Computed values

According to PW91, ZrO2 in Pbcn has a hole mass (harmonic mean over directions) of 2.477 m_e.

At the RPBE+D3 level, AlGa2P3 in P6_3mc shows a hole mass (harmonic mean over directions) of 0.302 m_e.

According to PBE, TiWO5 in Cc (+1.6% biaxial strain in the (100) plane) has a hole mass (harmonic mean over directions) of 3.247 m_e, an energy relative to the unstrained cell of 3.569 meV/atom and a mean in-plane stress, positive in tension of 3.271 GPa.

At the PBE level, SrBaHf2O6 in P4/mmm (remark: doubtful) shows a hole mass (harmonic mean over directions) of 1.271 m_e.

At the PBE level, Y2GeSiO7 in Cm (+1% biaxial strain in the (010) plane) (remark: doubtful) shows a hole mass (harmonic mean over directions) of 2.598 m_e.

According to PBEsol, TlBr in F-43m (on the lattice of TlCl) has a hole mass (harmonic mean over directions) of 1.096 m_e. In the lab, unstrained TlBr (cubic, Pm-3m) shows a hole mass of 0.7 m_e (polaron).

At the PW91 level, Al2CdSe2Te2 in Ama2 (C2 order with 50% unlike pairs) shows a hole mass (harmonic mean over directions) of 0.295 m_e.

According to PBEsol, ordered Mg0.25Zn0.75O in Cm (+1% uniaxial strain along [001]) has a hole mass (harmonic mean over directions) of 0.609 m_e, an energy relative to the unstrained cell of 0.388 meV/atom and a uniaxial stress, positive in tension of 1.157 GPa.

According to PBE+D3(BJ), ordered Mg0.8Cd0.2Se in R3m has a hole mass (harmonic mean over directions) of 0.488 m_e.

According to r2SCAN, β-tridymite SiO2 (+0.8% biaxial strain in the (10-10) plane) (remark: doubtful) has a hole mass (harmonic mean over directions) of 1.460 m_e and an energy relative to the unstrained cell of 1.514 meV/atom.

At the r2SCAN level, cubic SnSrO3 (remark: doubtful) shows a hole mass (harmonic mean over directions) of 1.023 m_e.

According to PBE+D3, Zn2SnGeN4 in Pc (-1.5% biaxial strain in the (010) plane, other dimensions held) has a hole mass (harmonic mean over directions) of 0.342 m_e.

At the PBE level, cubic La2O3 shows a hole mass (harmonic mean over directions) of 1.833 m_e.

According to PBE+D3(BJ), Sb2Te3 in Pnma (+1.2% uniaxial strain along [001]) (remark: doubtful) has a hole mass (harmonic mean over directions) of 2.852 m_e. Measurements on unstrained Sb2Te3 (R-3m) find a hole mass of 0.34 m_e (300 K).

According to PBE, ordered CsPbCl1.5I1.5 in P-4m2 has a hole mass (harmonic mean over directions) of 0.266 m_e.

According to PBE+rVV10L, SnTiS4 in P3m1 (at 1.5 GPa) (remark: doubtful: the gap is so narrow that the bands may be inverted) has a hole mass (harmonic mean over directions) of 0.630 m_e.

At the PBEsol level, B4PN3 in P-43m shows a hole mass (harmonic mean over directions) of 0.417 m_e.

According to PBE, TaLuO4 in Cmmm (remark: doubtful) has a hole mass (harmonic mean over directions) of 2.073 m_e.

According to PBEsol, Rb3Sb2Cl9 in P321 (on the lattice of Cs3Sb2Cl9) has a hole mass (harmonic mean over directions) of 0.829 m_e.

According to PBE, cubic Lu2Ge2O7 has a hole mass (harmonic mean over directions) of 1.862 m_e.

At the LDA level, HfZrCl8 in P2 (+1.5% biaxial strain in the (001) plane) (remark: doubtful) shows a hole mass (harmonic mean over directions) of 1.964 m_e.

At the GLLB-SC level, Pb6SeS5 in C2/m (+1.5% biaxial strain in the (010) plane) (remark: doubtful) shows a hole mass (harmonic mean over directions) of 0.191 m_e.

At the optB88-vdW level, Ba2ZrSnO6 in P4/mmm (on the lattice of Pb2ZrSnO6) shows a hole mass (harmonic mean over directions) of 1.270 m_e.

According to PBE, rutile NiF2 in P4_2/mnm (remark: doubtful) has a hole mass (harmonic mean over directions) of 6.446 m_e.